First-principles data

At the r²SCAN+rVV10//rev-vdW-DF2 level, the H₂/Al₃Sc(111) adsorption system (Al/Sc-terminated, 8.6 CH₃/nm² preadsorbed) (in-plane cell area 1.16 nm²) (remark: the same calculation in rev-vdW-DF2 missed its lab check on clean surfaces) shows an adsorption energy, with more negative values meaning stronger binding of -0.06 eV.
According to harmonic transition-state theory on RPBE//rev-vdW-DF2, bond cleavage in HCHO* to yield HCO* and H* on Mo(110) with an acetylacetonate adlayer of 2.3 ligands nm⁻² (1.75 nm² cell, acac: acetylacetonate) (remark: the layer has a lower arrangement that the search missed; any barrier to entering the layer is left out) has a log10(reaction probability per collision from the gas) at 300 °C, site blocking by the layer ignored of 0.0.
At the binary-encounter-Bethe (BEB) theory on G0W0 levels//ωB97X-D3(BJ) level, gaseous Cu(CO)2 (name: dicarbonylcopper) (remark: not checked against measurements) shows a total electron impact ionisation cross-section at 8 eV of 0.407 Å², a total electron impact ionisation cross-section at 10 eV of 0.758 Å², a total electron impact ionisation cross-section at 12 eV of 1.12 Å², a total electron impact ionisation cross-section at 15 eV of 1.77 Å², a total electron impact ionisation cross-section at 20 eV of 3.46 Å² and a total electron impact ionisation cross-section at 30 eV of 6.29 Å².
According to ωB97M-V/SMD//B3LYP-D4, water-induced Si–O bond rupture in a low-κ organosilicate modeled as a Si(CH₃)(OH)₂-OSiH₃ cluster in aqueous solution (1 additional explicit water molecule(s), neat water, direct mechanism without adduct) (remark: this method missed its lab check) has a gas-phase electronic term ΔE‡_gas of the Gibbs energy of activation at 25 °C of 73.7 kJ/mol, a solvation contribution to the Gibbs free energy of activation (implicit solvent, 25 °C) of 4.6 kJ/mol, a zero-point correction to the Gibbs free energy barrier at 25 °C of 6.3 kJ/mol, a ΔH‡_thermal (25 °C, excl. ZPE) of -7.4 kJ/mol and an entropic contribution (−TΔS‡) to the Gibbs free energy of activation at 25 °C of 51.3 kJ/mol.